First-principles data

When Ca2IrPdZn (space group Imm2) is calculated with r²SCAN-L, the average DOS within approximately ±0.2 eV of the Fermi level is 0.364 states/eV per atom.
When the (0001) surface of Co3Ga2Al2 (space group R-3m) (12.8 Å film) is calculated with DFT (LDA), the average DOS within approximately ±0.2 eV of the Fermi level is 0.730 states/eV per atom.
We ran r²SCAN+rVV10 on PtPd2Ni4 (space group R3m) and found that its average DOS within approximately ±0.2 eV of the Fermi level is 0.716 states/eV per atom, its spin polarization P close to the Fermi level is -58.32 % and its largest local magnetic moment (spin contribution) is 1.041 μ_B.
We ran BEEF-vdW on LuAg<sub>4</sub> (space group I4/m) and found that its average DOS within approximately ±0.2 eV of the Fermi level is 0.336 states/eV per atom.
We ran hybrid DFT (HSE06) on the (110) surface plane of NbWMo<sub>3</sub> (space group I4mm) (thickness t = 6.7 Å) and found that its average DOS within approximately ±0.2 eV of the Fermi level is 0.812 states/eV per atom.
When Ge3Si6C (space group R3m) is calculated with DFT (LDA), the average DOS within approximately ±0.2 eV of the Fermi level is 0.082 states/eV per atom.
We ran DFT (PBEsol) on the (110) surface plane of V<sub>2</sub>Sn (space group I4/mmm) (thickness t = 9.1 Å) and found that its average DOS within approximately ±0.2 eV of the Fermi level is 1.203 states/eV per atom.
We ran DFT (PBEsol) on WRuNi<sub>2</sub> (space group I-4m2) and found that its average DOS within approximately ±0.2 eV of the Fermi level is 0.887 states/eV per atom, its mean magnitude of the group velocity on the Fermi surface is 2.777 10⁵ m/s, its Hill shear modulus is 117.8 GPa, its VRH Young's modulus is 311.6 GPa, its elastic constant C<sub>11</sub> is 372.3 GPa and its elastic constant C<sub>12</sub> is 252.5 GPa.